First-principles data

According to r²SCAN+rVV10, the reaction Zn-O + NH3 → Zn-NH2 + H-O of one molecule with one Zn-O bond in amorphous InGaZnO4 (at one 1.97 Å bond picked as typical, with the attacked Zn bonded to 5 O, and the leaving O to 1 Zn and 3 In at angles of 92°, 115° and 139° to the bond) (remark: not checked against measurements; a learned potential made the glass; other bonds change too; the search is unsure in glasses with a metal) has an initial-state energy (molecule next to the bond) referenced to the free gas and the bare glass of -0.14 eV.